Simulation summary

According to HSE06, Sr3La2Sb4 [Pc] has a calculated bandgap of 0.63 eV.
At the r2SCAN level, ZnAl2Si2 [P-3m1, trigonal] shows a calculated bandgap of 0.00 eV.
At the G0W0 with spin-orbit coupling level, BiSe2 [C2/m] shows a calculated bandgap of 1.11 eV.
At the r2SCAN+rVV10 level, SnGe2O5 [P-3, trigonal] shows a calculated bandgap of 1.97 eV.
According to r2SCAN, Hf2CuSi3 [Imma, orthorhombic] has a calculated bandgap of 0.00 eV.
At the r2SCAN level, In3Ti2N5 [Cmc21, orthorhombic] shows a calculated bandgap of 0.32 eV.
At the r2SCANh level, Au2NbSbO6 [C2/m, monoclinic] shows a calculated bandgap of 2.42 eV.
As measured, Sc2Se3 (Fddd) has a band gap of 2.13 eV. At the G0W0 with spin-orbit coupling level, Sc2Se3 [Fddd] shows a calculated bandgap of 1.89 eV.
According to r2SCAN, NaCrTe2 [P63/mmc, hexagonal] has a calculated bandgap of 0.47 eV.
According to r2SCAN+U, LiCoBr2F [C2/m, monoclinic] has a calculated bandgap of 2.70 eV.
According to r2SCAN, Al4Si4C7 [R-3m, rhombohedral] has a calculated bandgap of 1.19 eV.
According to r2SCAN+rVV10, K2TeSe2 [Cmc21, orthorhombic] has a calculated bandgap of 0.88 eV.
According to HSE06, FrRbPa2Te6 [Fm-3m] has a calculated bandgap of 0.83 eV.
At the r2SCAN level, Co3Rh5 [P-4m2, tetragonal] shows a calculated bandgap of 0.00 eV.
At the HSE06 level, SrZn2O3 [Immm, orthorhombic] shows a calculated bandgap of 2.97 eV.
At the DD-RSH-CAM level, Si2O3NH [R3m, rhombohedral] shows a calculated bandgap of 9.61 eV.
At the HSE06 level, TcO3 [Pm-3m] shows a calculated bandgap of 0.00 eV.
According to r2SCAN+U, MgVO2 [P4/mmm, tetragonal] has a calculated bandgap of 1.77 eV.
According to r2SCAN+rVV10, Au2SbI [P-3, trigonal] has a calculated bandgap of 0.00 eV.
According to r2SCAN, Zr2Ge [Fddd, orthorhombic] has a calculated bandgap of 0.00 eV.
At the HSEsol level, Cs6CaSn8 [Pa-3, cubic] shows a calculated bandgap of 2.10 eV.
At the r2SCAN level, W3In [P21/m, monoclinic] shows a calculated bandgap of 0.00 eV.
At the r2SCAN level, Ti5Fe2GeC5 [P4/mmm, tetragonal] shows a calculated bandgap of 0.00 eV.
According to r2SCAN, LiOsO4 [I-4m2, tetragonal] has a calculated bandgap of 0.66 eV.